DFT results

Formula, System, Method, Remark, Result
amorphous indium-gallium oxide (1:1 In:Ga), "O atom (bonded to 1 In and 2 Ga; 3.72 Å from the defect) at an O vacancy (charge +2; the missing O was bonded to 2 In and 1 Ga; nearest metals In at 2.1 Å, Ga at 2.5 Å, In at 2.6 Å, In at 3.2 Å and In at 3.3 Å)", r2SCAN, such values missed their lab check; a learned potential made the glass; includes a lasting rearrangement of the glass, ¹⁷O C_Q 5.33 MHz; electric-field-gradient (EFG) asymmetry η 0.44
interfacial N at coincident Mo(001)/TiN(001), "0.79 nm² of interface per solute atom, surface cell ratio 8:9, relative rotation 45°, residual TiN strain -0.7% / -0.7%", RPBE, "the same calculation in r2SCAN missed its lab check; an idealized interface, with no sites tried inside the TiN", "solute-induced change in the work of separation per solute atom in the Rice-Wang model, solute on the Mo side after fracture (negative = embrittling) -1.11 eV"
near-interface oxygen vacancy in a-HfO2/a-In2O3, "at a depth of 5.5 Å in amorphous HfO2 from interface 2, 4-fold coordinated by Hf, EF = E_VBM of a-In2O3, relative to molecular O2", r2SCAN, one site in one model; a lower structure may be missing; not checked against measurements, defect formation energy in charge state +2 -0.37 eV
Sc-doped wurtzite AlN with Sc on 8.33% of cation sites, "(0001) film, in-plane biaxial strain +1%, a single quasi-random Al44Sc4N48 configuration", r2SCAN+rVV10, -, average Bader charge per Al atom 2.50 e; average Bader charge per Sc atom 1.89 e; average Bader charge per N atom -2.45 e
gaseous AlMe2(nPr), name: dimethyl(propyl)aluminium, CCSD(T)//ωB97X-D3(BJ), -, vertical ionization energy 9.31 eV; AIE 8.37 eV
single gas-phase pair of neutral K and La atoms, "lowest potential curve found, separated-atom asymptote set to zero", scalar-relativistic CCSD(T), "not checked against measurements; less sure, as one determinant describes the pair poorly", V(r = 0.4 Å) 3343.4 eV
isolated slab with 2 metal-atom layers built from bulk ferroelectric Pca21 ZrO2 in the (100) orientation, "bulk polarization along c, pristine surfaces", r2SCAN+rVV10, not checked against measurements, parent-crystal ΔE vs. bulk monoclinic (P21/c) 34.8 meV per cation
wurtzite GaN co-doped with Zn (16.7% of cation sites) and Ti (16.7% of cation sites), "(0001) film, in-plane biaxial strain +2%, a single quasi-random Ga32Zn8Ti8N48 configuration", PBEsol, not checked against measurements, square of the thickness-mode electromechanical coupling factor kt 5.3 %